| Crystal | Method | Remark | Result |
|---|---|---|---|
| the gas-phase reaction AlMe2Cl(AsH3) → AlMe2Cl + AsH3 | r2SCAN-D4//PBE0-D3(BJ) | this method missed its lab check | bond dissociation enthalpy at 298 K 38.0 kJ/mol |
| gas-phase reaction ZrF3Cl → ZrF2Cl + F | r2SCAN-D4//PBE0-D3(BJ) | not checked against measurements | bond dissociation enthalpy at 298 K 645.0 kJ/mol |
| the gas-phase reaction Ge(nBu)Cl3 → GeCl3 + nBu | PBE0-D3(BJ) | - | bond dissociation enthalpy at 298 K 309.2 kJ/mol; reaction entropy at 298 K and 1 bar 198 J/(mol K) |
| gas-phase reaction NbF5 → NbF4 + F | ωB97M-V//PBE0-D3(BJ) | not checked against measurements | bond dissociation enthalpy at 298 K 509.4 kJ/mol; Gibbs energy of reaction at 298 K and 1 bar 464 kJ/mol; Gibbs energy of reaction at 500 K and 1 bar 433 kJ/mol; Gibbs energy of reaction at 700 K and 1 bar 402 kJ/mol |
| the gas-phase reaction BiH2 → BiH + H | CCSD(T)//PBE0-D3(BJ) | not checked against measurements; spin-orbit coupling is treated only roughly | bond dissociation enthalpy at 298 K 203.4 kJ/mol |
| gas-phase reaction MoF5(SH) → MoF5 + SH | r2SCAN-D4//PBE0-D3(BJ) | not checked against measurements | bond dissociation enthalpy at 298 K 168.2 kJ/mol |
| the gas-phase reaction LaCl2(NHMe) → LaCl2 + NHMe | PBE0-D3(BJ) | not checked against measurements | bond dissociation enthalpy at 298 K 375.1 kJ/mol; reaction entropy at 298 K and 1 bar 157 J/(mol K) |
| gas-phase reaction Zn(NEt2)2 → Zn(NEt2) + NEt2 | PBE0-D3(BJ) | not checked against measurements | bond dissociation enthalpy at 298 K 288.4 kJ/mol; reaction entropy at 298 K and 1 bar 200 J/(mol K) |
| gas-phase reaction ZrCl2(NMe2)2 → ZrCl2(NMe2) + NMe2 | PBE0-D3(BJ) | not checked against measurements | bond dissociation enthalpy at 298 K 359.2 kJ/mol; reaction entropy at 298 K and 1 bar 180 J/(mol K) |
| the gas-phase reaction Cr(CO)5(N2) → Cr(CO)4(N2) + CO | ωB97M-V//PBE0-D3(BJ) | this method missed its lab check | bond dissociation enthalpy at 298 K 152.2 kJ/mol; Gibbs energy of reaction at 298 K and 1 bar 102 kJ/mol; Gibbs energy of reaction at 500 K and 1 bar 67 kJ/mol; Gibbs energy of reaction at 700 K and 1 bar 32 kJ/mol |
| the gas-phase reaction CoMe(CO)4 → Co(CO)4 + Me | ωB97M-V//PBE0-D3(BJ) | unsure, as CCSD(T) disagrees | bond dissociation enthalpy at 298 K 161.4 kJ/mol; Gibbs energy of reaction at 298 K and 1 bar 110 kJ/mol; Gibbs energy of reaction at 500 K and 1 bar 75 kJ/mol; Gibbs energy of reaction at 700 K and 1 bar 40 kJ/mol |
| gas-phase reaction ZnCl(O2CH) → ZnCl + O2CH | ωB97M(2)//PBE0-D3(BJ) | not checked against measurements | bond dissociation enthalpy at 298 K 433.9 kJ/mol |
| gas-phase reaction TeMe(NiPr2) → TeMe + NiPr2 | ωB97M-V//PBE0-D3(BJ) | not checked against measurements; spin-orbit coupling is treated only roughly | bond dissociation enthalpy at 298 K 163.0 kJ/mol; Gibbs energy of reaction at 298 K and 1 bar 109 kJ/mol; Gibbs energy of reaction at 500 K and 1 bar 71 kJ/mol; Gibbs energy of reaction at 700 K and 1 bar 33 kJ/mol |
| gas-phase reaction Rh(EtCp)(C2H4)2 → Rh(C2H4)2 + EtCp | PBE0-D3(BJ) | not checked against measurements | bond dissociation enthalpy at 298 K 325.5 kJ/mol; reaction entropy at 298 K and 1 bar 211 J/(mol K) |
| gas-phase reaction SnCl2(AsH3) → SnCl2 + AsH3 | PBE0-D3(BJ) | not checked against measurements | bond dissociation enthalpy at 298 K 39.8 kJ/mol; reaction entropy at 298 K and 1 bar 128 J/(mol K) |
| gas-phase reaction SiH3F → SiH2F + H | PBE0-D3(BJ) | - | bond dissociation enthalpy at 298 K 372.8 kJ/mol; reaction entropy at 298 K and 1 bar 126 J/(mol K) |
| the gas-phase reaction TeH(SMe) → TeH + SMe | r2SCAN-D4//PBE0-D3(BJ) | not checked against measurements; spin-orbit coupling is treated only roughly | bond dissociation enthalpy at 298 K 197.6 kJ/mol |
| gas-phase reaction AsBr2 → AsBr + Br | ωB97M-V//PBE0-D3(BJ) | - | bond dissociation enthalpy at 298 K 242.3 kJ/mol; Gibbs energy of reaction at 298 K and 1 bar 209 kJ/mol; Gibbs energy of reaction at 500 K and 1 bar 186 kJ/mol; Gibbs energy of reaction at 700 K and 1 bar 163 kJ/mol |
| the gas-phase reaction InH2(NEtMe) → InH(NEtMe) + H | PBE0-D3(BJ) | not checked against measurements | bond dissociation enthalpy at 298 K 287.6 kJ/mol; reaction entropy at 298 K and 1 bar 119 J/(mol K) |
| the gas-phase reaction GeMe3(NEtMe) → GeMe3 + NEtMe | PBE0-D3(BJ) | not checked against measurements | bond dissociation enthalpy at 298 K 297.3 kJ/mol; reaction entropy at 298 K and 1 bar 192 J/(mol K) |
| gas-phase reaction AlH2 → AlH + H | PBE0-D3(BJ) | not checked against measurements | bond dissociation enthalpy at 298 K 210.3 kJ/mol; reaction entropy at 298 K and 1 bar 89 J/(mol K) |
| gas-phase reaction Ta(OH)4 → Ta(OH)3 + OH | ωB97M(2)//PBE0-D3(BJ) | not checked against measurements | bond dissociation enthalpy at 298 K 427.8 kJ/mol |
| the gas-phase reaction NiCl2(NMe3) → NiCl2 + NMe3 | PBE0-D3(BJ) | this method missed its lab check | bond dissociation enthalpy at 298 K 130.5 kJ/mol; reaction entropy at 298 K and 1 bar 139 J/(mol K) |
| gas-phase reaction GeF2(OH)2 → GeF(OH)2 + F | ωB97M(2)//PBE0-D3(BJ) | - | bond dissociation enthalpy at 298 K 529.7 kJ/mol |